Calculated properties

- aqueous equilibrium [Zn(C2H4NO2)2(H2O)2] + C2H4NO2⁻ ⇌ [Zn(C2H4NO2)3]⁻ + 2 H2O, ligand, in any protonation state: glycinate: ωB97M-V/SMD//B3LYP-D4 with no outer waters (remark: this method missed its lab check; the method's mean absolute error on like measurements is 9.3 log units) log10 of the binding constant at 25 °C 8.5, standard Gibbs energy of reaction at 25 °C -48.6 kJ/mol
- 4H-carborundum, P on the Si site adjacent to C on the Si site (P_Si–C_Si), in its lowest form at each charge: r2SCAN meta-GGA (remark: not checked against measurements) transition level above valence band (+1/-1) 2.50 eV, pressure coefficient of the transition level's height above the valence band (+1/-1) 17 meV/GPa, pressure coefficient of the transition level's depth below the conduction band (+1/-1) -15 meV/GPa
- gaseous diethyl sulfide (Et2S), C atom (bonded to 2 H, C and S; one of 2 alike), isolated molecule: all-electron r²SCAN ΔSCF on r²SCAN+rVV10 geometries core-level C 1s binding-energy shift (relative to C bonded to 4 H in gaseous CH4) 0.23 eV
- interstitial H in amorphous In-Ga-Sn oxide (In:Ga:Sn = 1:1:1), mean over sites: HISS + transition-state theory with r²SCAN prefactors (remark: a learned potential made the glass; not checked against measurements; in r2SCAN it would probably ionise first at some sites; a larger cell would probably lower r2SCAN's barrier at some sites) log10 of the lowest-barrier hop's rate per second (charge -1, from H on metal to a hydroxyl, at 100 °C) -2.5, log10 of the lowest-barrier hop's rate per second (charge -1, from H on metal to a hydroxyl, at 250 °C) 2.1, log10 of the lowest-barrier hop's rate per second (charge -1, from H on metal to a hydroxyl, at 400 °C) 4.7
- near-interface Si vacancy at SiO2 on Si(001) (model 3), 3.4 Å into the Si from interface 1, at a site bonded to 4 Si: HSE06 hybrid DFT (remark: one site in one model; this method missed its lab check) isotropic Si-29 hyperfine coupling of the atom with the most spin (charge state -1) -407.8 MHz
- cubic diamond (carbon), substitutional S impurity adjacent to a substitutional S impurity (S_C–S_C), charge +1, spin 1/2, about C2h symmetry, nucleus: C with 4 C at 1.52 to 1.56 Å, 2.91 Å from the atom with the most spin, mean of 4 alike: PBEsol on HSE06 geometries isotropic ¹³C hyperfine coupling a 13.9 MHz, axial ¹³C hyperfine coupling b (A∥ = a + 2b) 0.49 MHz, net spin on the atom (in its Voronoi cell) 0.004 electrons
- theta-aluminum(III) oxide (C2/m, no. 12), H interstitial (H_i), charge -1, Cs symmetry: RPBE at r²SCAN's lattice mean distance from H to 2 Al neighbours (for the defect's H) 1.617 Å
- hafnium zirconate (Pc, no. 7), native O interstitial adjacent to W on the Hf site (O_i–W_Hf), polar orthorhombic phase, Hf and Zr in alternate (001) planes, charge +1, spin 1/2, about C1 symmetry, nucleus: Hf with 7 O at 2.02 to 2.25 Å, 3.14 Å from the atom with the most spin: DD-PBE0 on HSE06 geometries (remark: this charge is never the stable one) net spin on the atom (in its Voronoi cell) -0.004 electrons
- hydroxylated hexagonal La2O3(0001) surface at a coverage of 10.0 OH nm⁻², surface O atom (bonded to 3 La, and to B of the adsorbate; 0.8 Å below the adsorbate-free surface's top heavy atom) beside reacted B2H6 (rearranged), coverage 0.83 per nm²: r²SCAN ΔSCF on r²SCAN+rVV10 geometries (remark: its lab check passed, but had no case like this; one of several forms of this termination; the surface is metastable, as it has a lower form; other products may be lower; a little less sure, as it converged slowly) core-level O 1s binding energy (from the vacuum level of the adsorbate-free surface, calibrated to one measured line) 533.83 eV
- calcium difluoride (Fm-3m, no. 225), Re on the Ca site (Re_Ca): G0W0@r²SCAN + r²SCAN relaxation energies (remark: spin-orbit coupling matters here, and is left out; less sure for a partly filled d or f shell; the host's gap may be too narrow; not converged with the cell's size; not checked against measurements) transition level above valence band (+2/+1) 5.93 eV
- elemental rhodium (Fm-3m, no. 225), (111) cleavage through a layer of substitutional V on Rh sites, 4.0 V per nm² or 1 per 4 primitive cells of the plane, neutral cell, cut between atomic planes 2.19 Å apart: r2SCAN meta-GGA (remark: not checked against measurements; r2SCAN probably overstates the clean faces' magnetism) change in the rigid work of separation per V atom (from the pure crystal's) 0.51 eV, peak traction (in rigid separation) 35.7 GPa, relative change in the peak traction (from the pure crystal's) 3.4 %
- amorphous gallium zinc oxide with an atomic Ga:Zn ratio of 1:1, Zn atom (bonded to 4 O; 2.36 Å from the defect) at interstitial H (charge -1; as a hydroxyl; nearest metals Zn at 2.2 Å, Zn at 2.4 Å, Ga at 2.5 Å, Ga at 3.0 Å and Ga at 3.0 Å): r2SCAN meta-GGA (remark: not checked against measurements; a learned potential made the glass; metals trap two of the electrons; includes a lasting rearrangement of the glass; without the cell's charged background, about 0.2 eV higher per unit of positive charge; with the core hole its sign may differ) initial-state Zn 1s binding-energy shift (relative to its element's mean in the defect-free film) -0.17 eV, initial-state Zn 1s binding-energy shift (relative to the same atom without the defect) -0.07 eV
- amorphous In-Ga-Zn oxide (In:Ga:Zn = 1:2:1), Ga atom (bonded to 4 O at 1.83 to 2.00 Å), defect-free, quenched sample 6: r²SCAN with semicore states (remark: such values missed their lab check; a learned potential made the glass) quadrupole coupling C_Q of ⁷¹Ga 29.3 MHz
- hydroxylated anatase TiO2(001), with 4.7 terminal OH per nm², recoil ejection of O from the surface, kick along the outward normal to the O atom, which has 2 O-Ti bonds to the surface and lies 1.62 Å below the highest atom, 1.28 nm² cell at 0 K, one trajectory after a recoil of 10.4 eV: r²SCAN molecular dynamics gain in potential energy (at 4.92 fs) 1.48 eV, gain in potential energy (at 10.56 fs) 4.44 eV, gain in potential energy (at 16.55 fs) 6.58 eV, gain in potential energy (at 25.43 fs) 7.92 eV, gain in potential energy (at 37.43 fs) 8.75 eV, gain in potential energy (at 52.43 fs) 9.11 eV
- one additional Ar atom incorporated in an amorphous Ti35Al15N50 matrix, in one cell, at the highest saddle of the easiest endless path, with nearby atoms Ti 2.32, N 2.44, Al 2.51, N 2.52, N 2.57, Ti 2.59, Al 2.61 Å away, without zero-point energy: PBEsol on rescaled r²SCAN geometries (remark: not checked against measurements; a site's energy may be too low, if the glass itself settled; a cell of the glass isn't fully settled; the settled glass's own saddles weren't calculated, which makes the barrier unsure; a most stable site has a host atom moved to another place, and a lower one may have been missed; an unconverged hop may be higher; for H in metallic glasses such barriers are mostly above the measured ones; a learned potential made the glass) activation energy of diffusion 5.82 eV
- aqueous [Sr(C2H7O7P2)(H2O)7]⁺, capped square antiprismatic, singlet, ligand bound by 2 phosphoryl O, protonated at alcohol O and phosphoryl O ×3; ligand, in any protonation state: 1-hydroxyethane-1,1-diphosphonate: ωB97M-V/SMD//B3LYP-D4 with no outer waters HOMO energy -10.187 eV, LUMO energy (may be a diffuse state) 0.359 eV, continuum solvation energy -427.7 kJ/mol, dipole moment (about the center of mass) 19.85 D